DFT results

r²SCAN+rVV10 predicts that the band of the Si-O stretch of O bonded to Hf and Si (mixed with the Hf-O stretch of O bonded to Hf and Si; one mode per cell) at the reacting site after the step O-Hf(C5H5)(NMe2)2* → O-HfH(C5H5)(NMe2)* + MeN=CH2 (earlier: HfCp(NMe2)3 binds at O-H and loses NMe2 as HNMe2) on hydroxylated (101) face of α-cristobalite SiO₂ with 4.9 OH nm⁻² present as single silanols (1.6 nm² cell) (remark: not checked against measurements; the product may have lower forms) has a per-cell infrared absorption intensity for light polarized normal to the surface of 420 km/mol.

PBEsol predicts that the band of the bend of SnH bonded to three Si (2 modes per cell) at the reacting site after the step GeH4(g) → GeH3* + H* (at the two atoms of one dimer (bare Si and bare Sn)) on pristine Si(001)(2×1) (2.4 nm² cell) (remark: not checked against measurements; the product may have lower forms; rough, from few k-points) has an in-plane IR intensity per cell (x + y) of 820 km/mol.